| crystal | system | functional | remark | net growth per cycle (GPC) of Nb at 100 °C [atoms/nm²] | net growth per cycle (GPC) of Si at 100 °C [atoms/nm²] |
|---|---|---|---|---|---|
| thermal ALD of NbSi2 on Si-terminated NbSi2(10-12) from NbI5, then SiH4 | doses: 10 Pa for 2 s then 100 Pa for 10 s, with 5 s purges | a mean-field microkinetic model on optB88-vdW//rev-vdW-DF2 (worse than guessing on published processes) | this model missed its lab check; saturation is unsure, as dense layers rebuild the surface; self-limited growth | 1.9 | 3.8 |